DFT results

Calculations on Ta6C5 (P3112) with DFT (r2SCAN) yield a strain ε of the best symmetry-retaining coincidence lattice with AlN(0001) of 1.3 %, a minimum coincidence cell area A_min on AlN(0001) for misfit up to 2% of 25 Å², a misfit strain for the best simple symmetry-preserving match to AlN(0001) of 1.3 % and a strain ε at the optimal simple lattice match with AlN(0001) of 1.3 %.
Calculations on TiTa2C2 (R-3m) with DFT (r2SCAN) yield a strain ε of the best symmetry-retaining coincidence lattice with AlN(0001) of 0.1 %, a minimum coincidence cell area A_min on AlN(0001) for misfit up to 2% of 8 Å², a misfit strain for the best simple symmetry-preserving match to AlN(0001) of 0.1 % and a strain ε at the optimal simple lattice match with AlN(0001) of 0.1 %.